compound & symmetry & theory & remark & result \\
\hline
BSeF & P3m1 & PET-MAD-S 1.6+D3(BJ) (machine-learned potential) & - & second-order elastic constant C$_{44}$ 6.64 GPa; Poisson's ratio (Hill) 0.201 \\
ordered Cd$_{0.25}$Zn$_{0.75}$S & P$\bar{4}$m2 & r²SCAN & - & formation energy from the elements -0.94 eV per atom \\
CaAl$_2$S$_4$ (calcium thioaluminate) & R$\bar{3}$m & LDA & without LO-TO splitting & top zone-centre optical mode 591 cm⁻¹ \\
ZnCdMg$_6$S$_8$ & P4/mmm & TASK & - & CBM effective mass 0.22 m0 \\